Computed values

Al4PdNiRu4 in Amm2 (-1% [001] uniaxial strain) was studied in DFT-r2SCAN (remark: without LO-TO splitting), where its highest zone-center phonon frequency equals 367 cm-1.
Within MACE-MPA-0 (machine-learned potential), Mg2Sb2O7 in C2/m is found to have a bulk modulus of 84 GPa.
Within DFT-PBEsol, TiAgRbF6 in P312 (remark: doubtful) is found to have a mean electron effective mass of 4.68 m_e.
ZnAg2GeTe4 in I-4 was studied in PET-OMat-S (machine-learned potential), where its elastic constant C44 equals 20.92 GPa, its Poisson's ratio (Hill average) equals 0.331, its longitudinal speed of sound in a polycrystal equals 3.253 km/s, its transverse speed of sound in a polycrystal equals 1.636 km/s and its elastic Debye temperature equals 172.9 K.
Y2InScN4 in C2/m was studied in DFT-PBEsol, where its formation energy equals -1.39 eV/atom.
AgBiSrSe3 in Cmcm was studied in HSE12+SOC, where its volume equals 26.5 Å³/atom.
TiBaAs2O8 in C2/m was studied in DFT-r2SCAN, where its lowest optical phonon at the zone centre (negative if imaginary) equals 52.33 cm⁻¹, its mean electronic relative permittivity equals 3.519 and its long-wavelength refractive index (mean over directions) equals 1.876.
Within DFT-PBEsol, BaSiO3 in Pm-3m (on the lattice of SrSiO3) (remark: without LO-TO splitting) is found to have a highest zone-center phonon frequency of 613 cm-1.